AlNbO4 (Pnc2), (010) surface, 9.2 Å film
functional: HSEsol
calculated energy band gap: 4.30 eV

cubic manganese metal (#225), neutral Mn interstitial, 27-atom supercell, elemental reference states
functional: MEAM (force field)
ΔE_f: 2.68 eV

cubic TbYNi4 (#216), Ag at the Ni position, 25% Ag doping
functional: GGA-PBEsol
near-Fermi-level density of states (DOS, window half-width ≈ 0.4 eV): 1.465 states/eV per atom
spin polarization ratio near the Fermi energy: -58.24 %
total magnetic moment per cell: 5.793 μ_B
maximum local spin moment: 5.731 μ_B

α-gallia, Ge at the Ga position, 25% Ge doping
functional: LAK
remark: doubtful: the moment doesn't fit the electron count, so bands are partly filled on this k-mesh
total magnetic moment per cell: 0.750 μ_B
maximum local spin moment: 0.272 μ_B

Cs3RbF4 (Pm-3m)
functional: GGA-PBEsol
incompressibility: 26 GPa

ScF3 (Pm-3m), Mn substituting for Sc, 1 in 8
functional: GGA-PBE
total magnetic moment per cell: 4 μ_B
maximum local spin moment: 3.334 μ_B

tetragonal CoGa3(100) slab (#136), 15.7-Å-thick slab
functional: GGA-PBE
vacuum work function: 4.49 eV

orthorhombic Pt3ZnS6 (#65)
functional: r²SCAN
near-Fermi-level density of states (DOS, window half-width ≈ 0.4 eV): 0.100 states/eV per atom

MnCo3Pt2Ni2 (C2/m)
functional: GGA-PBEsol
calculated energy band gap: 0.00 eV

rhombohedral antimony (#166), substitutional Bi atom, site fraction 1/32
functional: rev-vdW-DF2
near-Fermi-level density of states (DOS, window half-width ≈ 0.4 eV): 0.198 states/eV per atom

tetragonal Ca2Al3As3 (#99), neutral Ca vacancy (next to 8 Al and 4 As), 32-atom supercell, elemental reference states
functional: PET-OMat-S (machine-learned potential)
ΔE_f: 1.11 eV

roquesite (copper indium sulfide), (110) surface plane, 3.9-Å-thick slab
functional: GGA-PBE
ionisation energy: 5.36 eV
experiment: CuInS2 (I-42d): ionisation energy = 5.05 eV

tetragonal PbSnTe2(110) slab (#123), 9.5-Å-thick slab
functional: r²SCAN
calculated energy band gap: 0.46 eV

orthorhombic PtPdGeSi(010) slab (#26), 6.2-Å-thick slab
functional: GGA-PBE
vacuum work function: 4.74 eV

rhombohedral GeBi2Te4 (#166), two-dimensional (2D) nanosheet, number of layers: 2
functional: rev-vdW-DF2
cleavage energy E_cl: 0.33 J/m²

rhombohedral InAlAsSb (#160)
functional: AM05
near-Fermi-level density of states (DOS, window half-width ≈ 0.4 eV): 0.423 states/eV per atom